Simulation summary

rev-vdW-DF2 gives cyclo[CH₂CH₂CH₂CH₂CH₂CH] adsorbed on the Si-terminated (112) surface of tetragonal WSi₂ a net atoms-in-molecules (AIM) charge of the adsorbate of -0.61 e, an adsorbate-induced work function change, one adsorbate per 1.24 nm² of -0.29 eV and an ω_max of the adsorbate (harmonic) of 2958 cm^-1.